Q: What does HSE06 give for the (001) surface of ZrTi3Nb3 (space group P21/m) (14.6 Å film)?
A: The E_vac − E_F is 3.2 eV.

Q: What does HSE06 give for the (100) Ti2PtSi2 surface (space group P4/mbm) (12.4-Å-thick slab)?
A: The E_vac − E_F is 3.9 eV.

Q: What does r2SCAN give for the (100) surface of Cd4FeOSe4 (space group I-4) (13.6 Å film)?
A: The E_vac − E_F is 5.0 eV.

Q: What does PBEsol give for a slab cut parallel to the (100) plane of Ni2AgSn (~9 Å thick ({0001} of the parent hexagonal lattice), outermost Sn replaced by Bi)?
A: The E_vac − E_F is 4.3 eV.

Task: estimate the r2SCAN+D3(BJ)-ATM result for the (110) V3Mo surface (space group Cmcm) (9.8-Å-thick slab).
Answer: E_vac − E_F 4.0 eV

Q: What does PBEsol give for lead on the silver site in a sheet of Ag2HfCl6 (site fraction 1/8)?
A: The E_vac − E_F is 4.0 eV.

Task: estimate the PBEsol result for the (10-10) La6Ag2Zn surface (space group P-3m1) (14.1-Å-thick slab).
Answer: E_vac − E_F 2.9 eV

Q: What does r2SCAN+SOC give for the (100) Ca4Sb2N surface (space group I4/mmm) (11.8-Å-thick slab)?
A: The E_vac − E_F is 3.7 eV.

Q: What does HISS give for a slab cut parallel to the (11-20) plane of SrAgCu (thickness ≈ 11 Å, Cd substituted for the outermost Ag)?
A: The E_vac − E_F is 3.4 eV.

Task: estimate the PBEsol result for the (100) surface of Mn2Fe5Co (space group I4mm) (5.9 Å film).
Answer: E_vac − E_F 5.0 eV

Q: What does r2SCAN+SOC give for the (101) Ta5W4Al surface (space group P4/mmm) (9.6-Å-thick slab)?
A: The E_vac − E_F is 4.0 eV.

Task: estimate the PBEsol result for the (11-20) surface of BaMgAu2 (space group R-3m) (14.1 Å film).
Answer: E_vac − E_F 3.2 eV

Task: estimate the LDA result for the (001) HfZr2Rh3 surface (space group Immm) (14.9-Å-thick slab).
Answer: E_vac − E_F 3.5 eV

Task: estimate the r2SCAN result for the (100) BaPtIn3 surface (space group P4/nmm) (9.6-Å-thick slab).
Answer: E_vac − E_F 3.6 eV

Q: What does PBEsol give for the (10-10) Mo2PtC surface (space group P-3m1) (7.5-Å-thick slab)?
A: The E_vac − E_F is 4.3 eV.

Q: What does r2SCAN give for the (111) L12 NbRh3 surface (6.7-Å-thick slab)?
A: The E_vac − E_F is 5.0 eV.

Q: What does HLE17 give for the (100) La2Rh2Bi surface (space group P4/mbm) (3.8-Å-thick slab)?
A: The E_vac − E_F is 2.7 eV.

Q: What does LDA give for the (100) surface of Ta3Al2 (space group P4/mbm) (13.8 Å film)?
A: The E_vac − E_F is 4.5 eV.

Q: What does rev-vdW-DF2 give for a (110) film of W5As4 (about 14 Å thick)?
A: The E_vac − E_F is 4.3 eV.

Q: What does vdW-DF3-opt1 give for the (110) surface of Ti3MoRh2 (space group P4/mmm) (4.4 Å film)?
A: The E_vac − E_F is 4.5 eV.

Task: estimate the r2SCAN+SOC result for the (001) InSn surface (space group Pmmn) (13.4-Å-thick slab) (remark: doubtful).
Answer: E_vac − E_F 4.1 eV

Q: What does HSE06 give for the (101) Hf2MnB2 surface (space group P4/mbm) (7.3-Å-thick slab) (remark: doubtful)?
A: The E_vac − E_F is 3.6 eV.

Q: What does r2SCAN+SOC give for the (001) Au4Ag3In2 surface (space group C2/m) (8.4-Å-thick slab)?
A: The E_vac − E_F is 4.3 eV.

Q: What does SOGGA give for the (001) FeCo2 surface (space group C2/m) (11.9-Å-thick slab)?
A: The E_vac − E_F is 4.3 eV.

Q: What does PBEsol give for the (10-10) Zr2Fe3Si surface (space group P63/mmc) (8.5-Å-thick slab)?
A: The E_vac − E_F is 3.8 eV.

Task: estimate the PBEsol result for the (110) TiNbVSn surface (space group F-43m) (6.8-Å-thick slab).
Answer: E_vac − E_F 4.4 eV

Task: estimate the HSE06 result for the (11-20) BaMgAu2Al2 surface (space group P-3m1) (6.7-Å-thick slab).
Answer: E_vac − E_F 3.7 eV

Q: What does r2SCAN give for the (001) PtBiS surface (space group P213) (12.6-Å-thick slab)?
A: The E_vac − E_F is 4.6 eV.

Q: What does TASK give for the (001) SrMgGe3 surface (space group Cmcm) (4.0-Å-thick slab)?
A: The E_vac − E_F is 3.5 eV.

Q: What does PBEsol give for the (001) NiAu surface (space group P4/nmm) (6.9-Å-thick slab)?
A: The E_vac − E_F is 5.1 eV.

Q: What does MS-B86bl give for a two-dimensional structure of TaPtSe5 (space group Cmcm) (2 monolayers) (remark: doubtful)?
A: The E_vac − E_F is 5.3 eV.

Q: What does r2SCAN give for the (110) surface of CoPt4 (space group I4/m) (4.3 Å film)?
A: The E_vac − E_F is 5.5 eV.